DFT results

At the DFT (r2SCAN) level, TiFeAs in P4/nmm, no. 129 shows a ρλ along the worst axis of 87.9 ×10⁻¹⁶ Ω m². According to DFT (r2SCAN), Ca5Zn2 in C2/c has a ρλ along the worst axis of 29.1 ×10⁻¹⁶ Ω m² and a spin polarization of the current of -11 %. At the DFT (r2SCAN) level, La₃AgIn₂ in P3̄m1, no. 164 shows a ρλ along the worst axis of 41.7 ×10⁻¹⁶ Ω m² and a spin polarization of the current of -5 %. At the DFT (r2SCAN) level, Mg₅ZnIn₄ in P4/mmm, no. 123 shows a ρλ along the worst axis of 10.4 ×10⁻¹⁶ Ω m².